Calculated properties

Q: What does GGA-PBE give for a (010) slab of monoclinic NbVO<sub>4</sub> (No. 14) (7.1 Å film)?
A: The average DOS within approximately ±0.2 eV of the Fermi level is 0.541 states/eV per atom, the spin polarisation in the vicinity of the Fermi level is 66.00 % and the maximum local spin moment is 1.592 μB.

Q: What does GGA-PBE give for orthorhombic SnTiSrBaO<sub>6</sub> (No. 47)?
A: The ρ is 6.036 g/cc, the average distance from each atom to its closest neighbor is 2.172 Å, the unit-cell edge length a is 4.072 Å, the b is 5.729 Å, the length of lattice vector c is 5.749 Å and the avg. distance from Ba to its 12 NNs is 2.888 Å.

Q: What does TPSS give for triclinic ordered Hf<sub>0.25</sub>Zr<sub>0.75</sub>N (No. 2)?
A: The average DOS within approximately ±0.4 eV of the Fermi level is 0.314 states/eV per atom.

Q: What does r²SCAN give for a Mo-on-Nb substitution in rhombohedral NbAu<sub>3</sub>Se<sub>3</sub>S (No. 160) (1 in 4)?
A: The total spin magnetic moment of the cell is 0.926 μB and the maximum local spin moment is 0.645 μB.

Task: estimate the GGA-PBEsol result for Ga substituting for Si (next to 6 Co, 1 Pd and 6 Si) in Co3PdSi4 (R3) (25% Ga) (remark: doubtful: the average over energy may be far from the value at the Fermi level itself, and can even change the other way).
Answer: average DOS within approximately ±0.4 eV of the Fermi level 0.348 states/eV per atom

Task: estimate the LDA result for a (010) slab of monoclinic zirconium oxide (5.2 Å film).
Answer: ionization potential (IP) 4.13 eV

Q: What does GGA-PBE give for a (11-20) slab of trigonal AlIn<sub>2</sub>SbAs<sub>2</sub> (No. 156) (4.4 Å film)?
A: The ionization potential (IP) is 5.18 eV.

As measured, BaO (Fm-3m) has a formation enthalpy of -2.84 eV/atom (cubic, 298 K).
Q: What does RPBE give for rock-salt BaO (Fm-3m)?
A: The formation enthalpy is -2.33 eV per atom.

Task: estimate the GGA-PBE result for a (001) film of titanium disilicide (about 11 Å thick, with Ta for the outermost Ti).
Answer: average DOS within approximately ±0.2 eV of the Fermi level 0.716 states/eV per atom

Task: estimate the GGA-PBEsol result for a (10-10) slab of hexagonal AlGaInAs<sub>3</sub> (No. 186) (10.6 Å film).
Answer: ionization potential (IP) 4.87 eV

Task: estimate the PBE+D3(BJ) result for HfZrSe2Te2 (C2/m).
Answer: average DOS within approximately ±0.2 eV of the Fermi level 0.194 states/eV per atom

Q: What does GGA-PBEsol give for cubic CoMoSi (No. 216) (remark: doubtful: it includes the strain energy of another functional's geometry)?
A: The formation enthalpy is -0.24 eV per atom.